Calculations on trigonal InAlN2 in P3m1, trigonal ((0001) in-plane biaxial strain of +1.5%) with LDA yield a volume of 12.9 Å³ per atom. Calculations on rhombohedral Zr3Te2S in R32, rhombohedral ((0001) in-plane biaxial strain of +1.6%) with LDA yield a volume of 21.6 Å³ per atom. With LDA, we obtain for trigonal Ta3Mo3C2N in P3, trigonal a density of states within about 0.2 eV of the Fermi level of 0.440 states/eV per atom. With PBE, we obtain for cubic ZnCd3Te4 in P-43m, cubic (-2.4% [110] uniaxial strain) (remark: without LO-TO splitting) a highest zone-center phonon frequency of 200 cm⁻¹.